Calculated properties

Compound; Symmetry; System; Functional; Result
PtSi2; Fm-3m; (111) surface, sites: 2; RPA, on RPBE's structures; adsorption energy of CO in the RPA 0.18 eV
HfNbC2; P4/mmm; -; r²SCAN; "shear modulus 209 GPa; Young's modulus 502 GPa"